| Formula | Symmetry | Case | Theory | Remark | Result |
|---|---|---|---|---|---|
| amorphous Si₃N₄ with NH₂ and NH surface densities of 4.3 and 4.3 nm⁻², respectively | - | N atom (bonded to 2 C and Zr, and to Si of the surface) of intact adsorbed ZrCp(NMe2)3, adsorption density 0.86 nm⁻² | PBEsol ΔSCF on r2SCAN+rVV10 geometries | not checked against measurements; one small patch, and a learned potential made the glass; the surface is metastable, as it has a lower form; partly dissociated, with a bond stretched by over 18%; a bond of the surface opens | ΔEB(N 1s) referenced to the mean of 3 N atoms bonded to 2 C and Zr in gas-phase CpZr(NMe2)3 0.54 eV |
| clean (010)-oriented NiSi surface (Pnma convention, b shorter than a and c) | - | N atom (bonded to H, C and Si) of intact adsorbed SiH2(NHtBu)2, adsorption density 0.44 nm⁻² | r2SCAN ΔSCF on r2SCAN+rVV10 geometries | not checked against measurements; the thin slab distorts; the surface is metastable, as it has a lower form | core-level N 1s binding-energy shift (relative to N bonded to H, C and Si in gaseous SiH2(NHtBu)2, after adding the adsorbate-free surface's work function) -0.24 eV; initial-state part of the N 1s shift (relative to N bonded to H, C and Si in gaseous SiH2(NHtBu)2, after adding the adsorbate-free surface's work function) 1.62 eV; final-state (screening) part of the N 1s shift (relative to N bonded to H, C and Si in gaseous SiH2(NHtBu)2, after adding the adsorbate-free surface's work function) -1.86 eV |
| hydroxylated α-quartz SiO₂(0001) (9.7 geminal OH/nm²) | - | N atom (in C6H20AlN3; bonded to 2 C and Al) of reacted Al(NMe2)3 (turned into C6H20AlN3 (with H2 from the slab, on O)), adsorption density 0.70 nm⁻² | HSE06 ΔSCF on r2SCAN+rVV10 geometries | not checked against measurements; other products may be lower | N 1s CLS (reference: N bonded to 2 C and Al in gas-phase Al(N(CH3)2)3) 0.45 eV |
| ordered Hf₀.₅Zr₀.₅O₂ | Pc, monoclinic | nitrogen-yttrium pair (N_O–Y_Zr), polar orthorhombic phase, Hf and Zr in alternate (001) planes, charge 0, on the O site with 2 Hf at 2.04 to 2.13 Å and 1 Zr at 2.17 Å, atom: N with 1 O at 1.55 Å, 2 Hf at 2.13 to 2.14 Å, 1 Y at 2.41 Å and 1 Zr at 2.83 Å, part of the defect | r2SCAN ΔSCF | such values missed their lab check | N 1s XPS chemical shift vs. N on the O site (q = -1) 2.38 eV; initial-state contribution to the N 1s core-level shift relative to substitutional N on the O site in charge state -1 2.05 eV; final-state component of the N 1s CLS (vs. N_O with q = -1) 0.33 eV |
| clean (111) surface of copper | - | N atom (bonded to 2 C and Hf, and to Cu of the surface; one of 3 alike) of intact adsorbed HfCp(NMe2)3, adsorption density 0.67 nm⁻² | PBEsol ΔSCF on r2SCAN+rVV10 geometries | not checked against measurements | core-level N 1s binding-energy shift (relative to N bonded to 2 C and Hf in gaseous HfCp(NMe2)3, a mean over 3 such atoms, after adding the adsorbate-free surface's work function) 0.52 eV |
| hydroxylated m-HfO₂(1̄11) surface with terminal OH, bridging OH and H₂O coverages of 2.3, 2.3 and 2.3 nm⁻² | - | N atom (in C9H17N2Zr; bonded to 2 C and Zr; N-C 1.44 Å, N-Zr 2.08 Å) of the adsorbed product of the step O-H* + ZrCp(NMe2)3 → O-Zr(C5H5)(NMe2)2* + HNMe2, adsorption density 0.76 nm⁻² | PBEsol ΔSCF on r2SCAN+rVV10 geometries | not checked against measurements; the product may have lower forms | ΔEB(N 1s) referenced to the mean of 3 N atoms bonded to 2 C and Zr in gas-phase CpZr(NMe2)3 -0.51 eV |
| Si3N4 on the polar faces of Al0.25Ga0.75N | - | N atom (bonded to 2 Al at 1.83 to 1.99 Å and 2 Ga at 1.90 to 1.91 Å; 4.6 Å from the defect's centre; 1.3 Å into the Al0.25Ga0.75N from the interface at the N face (000-1) of Al0.25Ga0.75N) at an N vacancy (charge +1; 5.8 Å into the Al0.25Ga0.75N from the interface at the N face (000-1) of Al0.25Ga0.75N) in a stack | PBEsol ΔSCF on HSE06 geometries | atoms' shifts narrowly missed their lab check; one small model of the interface | ΔBE(N 1s) vs. the interior average of defect-free Al₀.₂₅Ga₀.₇₅N 0.04 eV; initial-state part of ΔEB(N 1s) w.r.t. the mean EB of interior sites in Al₀.₂₅Ga₀.₇₅N with the defect absent -0.18 eV; core-hole relaxation part of the N 1s chemical shift with respect to the mean line inside the defect-free Al₀.₂₅Ga₀.₇₅N 0.22 eV |
| TaN(100) (cubic, clean, distorted) | - | N atom (bonded to N, and to Ta of the surface) of intact adsorbed N2, adsorption density 0.65 nm⁻² | RPBE ΔSCF on r2SCAN+rVV10 geometries | not checked against measurements; the thin slab distorts; the surface is metastable, as it has a lower form; the slab is probably too thin, so it may be 0.4 eV off | N 1s XPS BE shift (ref. N bonded to N in N₂ gas, adsorbate-free surface WF added) -8.55 eV |
| clean anatase TiO₂(101) | - | N atom (bonded to 2 H and N; donating 2 H bonds to O) of intact adsorbed N2H4, adsorption density 0.86 nm⁻² | PBEsol ΔSCF on r2SCAN+rVV10 geometries | not checked against measurements | N 1s core-level shift (CLS) from the line of N with bonds to 2 H and to N in gas-phase N₂H₄ -0.97 eV |
| F-terminated Si(100)-(2×1) (one F per dimer atom) | - | N atom (bonded to 2 C and Ti, and to Si of the surface) of intact adsorbed Ti(NMe2)4, adsorption density 0.85 nm⁻² | r2SCAN ΔSCF on r2SCAN+rVV10 geometries | not checked against measurements; partly dissociated, with a bond stretched by over 18%; at best metastable, as a reacted form is lower | N 1s BE shift (ref. N bonded to 2 C and Ti in TDMAT gas) 2.09 eV; initial-state part of the N 1s shift (relative to N bonded to 2 C and Ti in gaseous Ti(NMe2)4) 3.47 eV; final-state (screening) part of the N 1s shift (relative to N bonded to 2 C and Ti in gaseous Ti(NMe2)4) -1.38 eV |
| bixbyite In₂O₃ | Ia3̄, cubic | nitrogen-titanium pair (N_O–Ti_In), charge +2, on the In site with 6 O at 2.13 to 2.23 Å, atom: N with 1 O at 1.51 Å, 1 Ti at 1.93 Å and 2 In at 2.36 Å, part of the defect | PBEsol ΔSCF on r2SCAN geometries | such values missed their lab check | N 1s XPS chemical shift vs. N on the O site (q = -1) 3.36 eV |
| adsorbate-free 4H-SiC(112̄0) surface | - | N atom (bonded to 2 H and C, and to Si of the surface) of intact adsorbed aniline, adsorption density 0.93 nm⁻² | HSE06 ΔSCF on r2SCAN+rVV10 geometries | not checked against measurements | N 1s binding energy shift relative to N bonded to 2 H and C in gas-phase aniline 0.51 eV |